Simulation summary

1. alpha-Al₂O₃ (R3̄c), Zn substitutional on Al complexed with the O vacancy, net charge -1 e: DFT (r2SCAN) Bader charge of Al (one atom 4.7 Å from the defect's centre) 2.52 e